DFT results

Compound	Space group	Functional	Result
C14H12CdO7	Ima2	r²SCAN+rVV10	volume 9.8 Å³/atom
Fe3GaAl	R-3m	DFT-r2SCAN	density 6.43 g/cm³